First-principles data

Q: What does DFT (r2SCAN) give for Hf$_{4}$AlSn (I422)?
A: The volume-normalised absorption cross-section of a small spherical particle in water over 400–700 nm is 14 μm²/μm³ and the volume-normalised absorption cross-section of a small spherical particle in water over 700–1350 nm is 6.4 μm²/μm³.

Task: estimate the DFT (r2SCAN) result for ordered Rb$_{0.4}$Li$_{0.6}$Cl (Immm).
Answer: distance between the nearest lithium and chlorine atoms 2.39 Å and distance between the nearest rubidium and chlorine atoms 3.33 Å

Q: What does r²SCAN shifted to the HSE06 gap give for KPuO$_{3}$Cl (P2$_{1}$/m)?
A: The refractive index n$_{a}$ at 589 nm is 1.96, the refractive index at 589 nm for light polarized nearly perpendicular to the ab plane is 1.98 and the refractive index at 589 nm nearly normal to the ac plane is 2.14.

Q: What does hybrid DFT (HSE06) give for Fr$_{3}$Rb(TeO$_{3}$)$_{2}$ (P$\bar{3}$m1)?
A: The calculated smallest direct band-gap energy E$_{g}$,dir is 4.69 eV, the calculated E$_{g}$ (with SOC) is 4.53 eV and the calculated lowest direct bandgap including spin-orbit interaction is 4.67 eV.

Q: What does r²SCAN+rVV10 give for SbTeSe$_{3}$ (P2$_{1}$/m)?
A: The occupied Te 5p band centre relative to E$_{F}$ is -4.21 eV, the number of 4p electrons per selenium atom in filled states is 4.4 and the occupied Se 4p band centre relative to E$_{F}$ is -3.04 eV.

Q: What does DFT (r2SCAN) give for FeZnGe$_{4}$ (I4/mcm)?
A: The D(E$_{F}$) is 0.19 per eV per atom.

Task: estimate the DFT (r2SCAN) result for ordered Ba$_{0.25}$Sr$_{0.75}$Pd$_{2}$ (R3m).
Answer: D(E$_{F}$) 0.29 per eV per atom

Q: What does DFT (r2SCAN) give for Y$_{5}$RuIr$_{4}$ (P4/mmm)?
A: The ρ is 11 g cm⁻³.

Task: estimate the DFT (r2SCAN) result for NiGaAl (Pnma).
Answer: number of 3d electrons per nickel atom in filled states 8.9, occupied Ni 3d band centre relative to E$_{F}$ -2.55 eV, number of 4s electrons per gallium atom in filled states 1.1, occupied Ga 4s band centre relative to E$_{F}$ -7.14 eV, number of 4p electrons per gallium atom in filled states 2.3 and occupied Ga 4p band centre relative to E$_{F}$ -3.78 eV

Task: estimate the r²SCAN+rVV10 result for NaPb$_{2}$InCl$_{8}$ (P2/m).
Answer: mean Bader effective charge Q$_{B}$ of Na 0.89 e, mean Bader effective charge Q$_{B}$ of Pb 1.35 e, mean Bader effective charge Q$_{B}$ of In 1.76 e and mean Bader effective charge Q$_{B}$ of Cl -0.67 e

Task: estimate the DFT (r2SCAN) result for LiPr$_{2}$(CN$_{2}$)$_{2}$F$_{3}$ (C2/c).
Answer: elastic constant C$_{11}$ 201 GPa, elastic constant C$_{12}$ 70.4 GPa, elastic constant C$_{13}$ 90.1 GPa, elastic constant C$_{22}$ 145 GPa, elastic constant C$_{23}$ 79.3 GPa and elastic constant C$_{33}$ 149 GPa

Q: What does DFT (r2SCAN) give for ScPdSn (P$\bar{6}$2c) (remark: metallic, and in good metals electrons carry most of the heat)?
A: The Pugh's ratio B/G is 2.05, the compressional wave velocity is 4.93 km/s, the shear wave velocity is 2.68 km/s, the Debye sound velocity v$_{D}$ is 2.99 km/s, the Debye temp. is 331 K and the minimum lattice thermal conductivity is 0.79 W/mK.